First-principles data

Compound	Symmetry	Case	Theory	Remark	Result
WPtS4	-	two-dimensional (2D) nanosheet	PET-MAD-S 1.6 (machine-learned potential)	-	E_f -0.47 eV per atom
ilmenite-type MgSiO3	-	under biaxial strain of -3% in the (0001) plane	rigid-ion Morse (force field)	-	strain energy per atom 27.21 meV per atom; mean biaxial stress (tension positive) -16.61 GPa
Mg2STe	R3m, no. 160	-	PET-OMat-S (machine-learned potential)	-	bulk elastic modulus 42 GPa
CoPt2NiSi2	R3m, no. 160	6 GPa	WC	-	density of states within about 0.2 eV of the Fermi energy 0.632 states/eV per atom
Sc4YN5	R-3m	-	PET-MAD-S 1.6 (machine-learned potential)	-	single-crystal elastic constant C44 155.0 GPa; polycrystalline Poisson's ratio ν (Hill average) 0.169; longitudinal sound velocity v_l (polycrystalline) 9.039 km s⁻¹; shear sound speed (polycrystalline) 5.707 km s⁻¹; θ_D from the mean sound velocity 818.5 K
AlGaN2	P3m1, no. 156	-	PBEsol	-	volume 10.9 Å^3/atom
LiAgC12	P6/mmm, no. 191	-	r2SCAN	doubtful: it relaxed to a cell whose proportions differ from the given one's by over 8%	density of states within about 0.4 eV of the Fermi energy 0.172 states/eV per atom
BaNaAgSnSe4	C2, no. 5	1 GPa	PBE	without LO-TO splitting	highest-frequency Γ mode without LO–TO splitting 226 cm^-1
white tin (Sn)	-	uniaxial strain ∥ [110]: -2.4%, transverse dimensions constant	PBE	-	density of states within about 0.2 eV of the Fermi energy 0.486 states/eV per atom; average electron speed at the Fermi level 12.53 10⁵ m/s; strain energy per atom 4.228 meV per atom; σ (uniaxial, tension positive) -2.121 GPa
FeTaSe4	Cmmm, no. 65	-	vdW-DF	not the ground state	magnetization M 0.31 Bohr magnetons per atom
Ti3Nb3C4	P-3m1, no. 164	10 GPa	PBE	-	calculated E_g 0.00 eV
In3AlN4	R3m, no. 160	(0001) plane strained biaxially by +1.6%, remaining dimensions unchanged	CHGNet 0.3.0+D3(BJ) (machine-learned potential)	-	strain energy per atom 5.776 meV per atom; mean biaxial stress (tension positive) 3.866 GPa
Li7TaO6	R3, no. 146	-	LDA	-	volume 8.8 Å^3/atom
Ru2IrNi	Pmm2, no. 25	uniaxial strain ε = +1% along [100]	PET-OMat-S (machine-learned potential)	-	volume 13.4 Å^3/atom
Pb5HgS3Te3	P3m1, no. 156	-	PET-MAD-S 1.6 (machine-learned potential)	without LO-TO splitting	highest-frequency Γ mode without LO–TO splitting 249 cm^-1
MnB2	P6/mmm	-	PBEsol	not the ground state; without LO-TO splitting	highest-frequency Γ mode without LO–TO splitting 880 cm^-1